Calculated properties

When AuTcBr$_6$ (C2/m) is calculated with r2SCAN+rVV10, the electron effective mass along the c axis is 0.75 m_e and the electron m* (∥ b) is 2.1 m_e.
We ran DFT (r2SCAN) on K2IrF6 (P-3m1) and found that its mean Bader charge on potassium atoms is 0.92 e, its mean Bader charge on iridium atoms is 2.13 e and its mean Bader charge on fluorine atoms is -0.66 e.
When CoPt$_4$ (I4/mmm) is calculated with DFT (r2SCAN), the magnetisation μ$_{0M}$ is 0.54 T and the spin polarisation P(E$_F$) is -38 %.
We ran DFT (r2SCAN) on Zr3Co2Zn (P4/mmm) and found that its worst-axis ρ$_{0λ}$ is 72.8 ×10⁻¹⁶ Ω m².
We ran DFT (r2SCAN) on barium germanate (C2/c) and found that its energy separation between the two highest valence bands is 0.02 eV.
We ran DFT (r2SCAN) on Cu2GeTe2S (Imm2) and found that its reflection dip wavelength λ$_{dip}$ is 550 nm and its reflectivity at the dip wavelength is 25 %.
When Y2HfNiCu2Al3 (Amm2) is calculated with DFT (r2SCAN), the free-carrier plasma energy without interband screening is 3.52 eV, the minimum unscreened plasma energy over polarizations is 3.06 eV, the lowest plasmon frequency is 14.73 eV, the solar absorptance of an opaque sample is 44 %, the T$_{vis}$ of a 10 nm film is 25 % and the hyperbolic window width is 0.00 eV.
We ran DFT (r2SCAN) on HfTa$_2$Ru$_3$ (P4/mmm) and found that its CIE L* is 75, its color coordinate a* is -2, its b* is -5 and its CIELAB chroma C* is 5.
When LiAc$_2$RuO$_6$ (C2/m) is calculated with DFT (r2SCAN), the formation energy from the elements is -2.7 eV/atom.
When Ca$_2$Rh$_5$SnSi$_2$ (P4/mbm) is calculated with DFT (r2SCAN), the 3p orbital population per Si atom (occupied states) is 2.8 and the occupied Si 3p band centre relative to E$_F$ is -4.26 eV.
When K$_2$Tl$_2$IrO$_6$ (C2/m) is calculated with DFT (r2SCAN), the volume is 16 Å^3/atom.
When Pd3Au3InAl2 (P-62m) is calculated with DFT (r2SCAN), the ħω_p is 5.44 eV, the square root of the mean-square Fermi velocity is 9.04 ×10⁵ m/s, the λ × ρ$_0$ is 15.9 ×10⁻¹⁶ Ω m², the smallest intraband plasma frequency is 5.29 eV, the Drude plasma energy (maximum over directions) is 5.73 eV and the resistivity–mean free path product along the best axis is 13.3 ×10⁻¹⁶ Ω m².
We ran r2SCAN+rVV10 on Rb$_2$CaCd$_2$S$_4$ (C2/m) and found that its m* of holes at 4° from the c-axis is 0.46 m_e, its effective mass of holes at 4° to the bc-plane normal is 3.7 m_e and its m$_h$* (∥ b) is 5.2 m_e.
When VMo$_4$ (C2/m) is calculated with DFT (r2SCAN), the reflectance at 450 nm is 56 %, the reflectance at 550 nm is 59 %, the reflectance at 633 nm is 59 % and the reflectance at 650 nm is 60 %.
We ran DFT (r2SCAN) on VPt$_5$Ge (P4/mmm) and found that its principal component of the electric field gradient at the vanadium site is -2.71 ×10²¹ V/m², its electric field gradient asymmetry η at the vanadium nucleus is 0.00, its modulus of the vanadium nuclear quadrupole coupling e²Qq/h is 3.41 MHz, its highest pure quadrupole resonance frequency of vanadium is 0.730 MHz, its principal component of the electric field gradient at the germanium site is 1.62 ×10²¹ V/m² and its electric field gradient asymmetry η at the germanium nucleus is 0.00.
We ran r2SCAN+U on Rb$_2$CdPu$_3$O$_{12}$ (P$\bar{1}$) and found that its calculated minimum direct band gap is 1.28 eV and its calculated band gap in the presence of spin-orbit coupling is 1.04 eV.
We ran r2SCAN+rVV10 on AgSnTe$_2$ (R$\bar{3}$m) and found that its elastic constant C$_{11}$ is 96.3 GPa, its elastic constant C$_{12}$ is 38.3 GPa, its elastic constant C$_{13}$ is 45.5 GPa, its elastic constant C$_{33}$ is 85.2 GPa, its elastic constant C$_{44}$ is 33.6 GPa and its elastic constant C$_{14}$ is 9.9 GPa.
When La$_3$ZnO (Imma) is calculated with r2SCAN+rVV10, the ε$_1$ at 633 nm is -7.0 and the imaginary permittivity ε″ at 633 nm is 22.
When C$_{15}$H$_{18}$BrNO$_4$S (P2$_1$) is calculated with r2SCAN+rVV10 shifted to the HSE06 gap, the principal refractive index at 589 nm (19° from a) is 1.65, the index of refraction for b-polarized light (589 nm) is 1.75 and the n (λ = 589 nm, E at 33° to c) is 1.77.
When La$_3$Ir$_2$Pt$_2$Si$_4$ (Immm) is calculated with DFT (r2SCAN), the D(E$_F$) is 0.60 per eV per atom.
We ran DFT (r2SCAN) on Pd$_3$AgSb$_8$ (R$\bar{3}$) and found that its absorption cross section per unit volume of a small sphere in water from 400 to 700 nm is 10 μm²/μm³ and its absorption cross section per unit volume of a small sphere in water from 700 to 1350 nm is 3.2 μm²/μm³.
When T-La2CuO4 (I4/mmm) is calculated with DFT (r2SCAN), the compression modulus is 161 GPa. As measured, La2CuO4 (orthorhombic, Cmce) has a bulk modulus of 135 GPa (powder, neutron diffraction).
When LaYAg$_2$Sn$_2$ (P3m1) is calculated with DFT (r2SCAN) (remark: metallic, and in good metals electrons carry most of the heat), the bulk modulus divided by modulus of rigidity is 1.73, the compressional wave velocity is 4.14 km/s, the transverse sound velocity is 2.37 km/s, the v$_m$ is 2.63 km/s, the Debye temperature θ$_D$ is 267 K and the κ$_{min}$ is 0.57 W/m-K.
We ran DFT (r2SCAN) on bcc mercury and found that its free-carrier plasma energy without interband screening is 4.98 eV, its lowest plasmon frequency is 1.07 eV, its interband absorption edge is 1.34 eV, its transparency bandwidth above the plasmon resonance is 0.27 eV, its solar absorptance of an opaque sample is 44 % and its T$_{vis}$ of a 10 nm film is 14 %.